[PBEsol] Hf₄N₃ (No. 139), -0.75% uniaxial strain along [001]: cell parameter a = 4.494 Å, unit cell dimension c = 8.964 Å, mass per unit volume = 13.87 g/cm³, mean nearest-neighbour distance = 2.203 Å, minimum first-shell distance around Hf = 2.151 Å, first-shell Hf bond distance (max.) = 2.249 Å